Computed values

crystal; space group; system; theory; remark; work function [eV]
LaNiCuAl2; P4/nmm; (100) slab, t_film = 6.3 Å; HSE; -; 3.53
HfPt2Cu; -; (100) film, about 8 Å thick ({110} on the underlying tetragonal axes), with Ag for the outermost Cu; optB88-vdW; -; 4.89
Rh8Cu; I4/mmm; (100) slab, t_film = 8.0 Å; BLYP; -; 3.94
Ca2YGa6; P6/mmm; (10-10) slab, t_film = 12.7 Å; LDA; -; 4.30
ytterbium trifluoride; -; (010)-oriented film, ~10 Å thick, outermost F replaced by H; HSE; doubtful: this k-mesh is coarse for a metal; 6.83
Mg2ZnN2; I4/mmm; (100) slab, t_film = 6.3 Å; LDA; -; 3.60
Zn2In2S5; R3m; two-dimensional crystal, number of layers: 1; rev-vdW-DF2; doubtful; 7.11
BaPtGe3; I4mm; (100) surface, 4.6 Å film; HSE; -; 3.70
NiAl2; -; (100)-oriented film, ~8 Å slab cut parallel to the {100} planes of the tetragonal parent structure; optB88-vdW; -; 4.46
FeIrPt6; I4/mmm; (100) slab, t_film = 9.6 Å; LDA; -; 5.73
Nb4Ni; Fmmm; (010) surface, 8.6 Å film; GGA-PBEsol; -; 4.36
CoPtZn2; Fm-3m; (110) slab, t_film = 4.2 Å; LDA+SOC; -; 4.87
Ca3AgGa3Sn2; P-62m; (10-10) surface, 18.8 Å film; GGA-PBEsol; -; 3.23
Sc2ZrZn; P4/mmm; (110) slab, t_film = 9.0 Å; GGA-PBEsol; -; 3.55
Ca2Ir2Al3; C2/m; (100) slab, t_film = 9.4 Å; HSE; -; 3.41
Ag6Al; -; (101)-oriented film, approximately 9 Å thick, {771} in cubic notation, with copper replacing the outermost silver; r²SCAN; -; 4.21